Computed values

Tl3PbZrTe4I (P21/c) | r²SCAN+rVV10 | modulus of rigidity: 17 GPa | tensile modulus: 44 GPa
ScGaO₃ (Pna2₁, no. 33) | r²SCAN | modulus of rigidity: 70 GPa | tensile modulus: 185 GPa
MnNbO4 (P-1) | r²SCAN+U | modulus of rigidity: 76 GPa | tensile modulus: 198 GPa
InZr₄N₃ (P6₃/mmc, no. 194) | r²SCAN | modulus of rigidity: 112 GPa | tensile modulus: 280 GPa
Zr(CN₂)₂ (Pbcn, no. 60) | r²SCAN+rVV10 | modulus of rigidity: 19 GPa | tensile modulus: 50 GPa
Hf6CI12 (R-3) | r²SCAN | modulus of rigidity: 8 GPa | tensile modulus: 19 GPa
Cr4Ti5GeO18 (P-1) | r²SCAN+U | modulus of rigidity: 109 GPa | tensile modulus: 280 GPa
Rb3CuO3 (P21/c) | r²SCAN+U | modulus of rigidity: 13 GPa | tensile modulus: 34 GPa
SrW2O7 (P21/c) | r²SCAN | modulus of rigidity: 38 GPa | tensile modulus: 97 GPa
Ni3In2Ga (P-6m2) | r²SCAN | modulus of rigidity: 61 GPa | tensile modulus: 157 GPa
NiRhO₃ (R3̄, no. 148) | r²SCAN+U | modulus of rigidity: 65 GPa | tensile modulus: 177 GPa
Nb2Ni (P42/mnm) | r²SCAN | modulus of rigidity: 89 GPa | tensile modulus: 231 GPa
Ca₂LuInTe₄ (Cmmm, no. 65) | r²SCAN | modulus of rigidity: 23 GPa | tensile modulus: 57 GPa
TaVO₄ (I4₁/a, no. 88) | r²SCAN+U | modulus of rigidity: 106 GPa | tensile modulus: 275 GPa
Be₆Si₄CO₁₂ (I4̄3m, no. 217) | r²SCAN | modulus of rigidity: 127 GPa | tensile modulus: 314 GPa
bismuth monotelluride (R3̄m, no. 166) | r²SCAN+rVV10 | modulus of rigidity: 10 GPa | tensile modulus: 29 GPa